First-principles data

According to DFT (r2SCAN), Ca2RuCoSn4 in Amm2 (biaxially strained by +1% in the (001) plane) has a longest Ru bond length in the first coordination shell of 3.253 Å and a (001) out-of-plane strain of -0.716 %.
At the DFT (r2SCAN) level, W4Ru2CoCu in Amm2 (uniaxially strained by -1% along [001]) shows a longest Ru bond length in the first coordination shell of 2.757 Å and a mean lateral strain ε_lat of 0.313 %.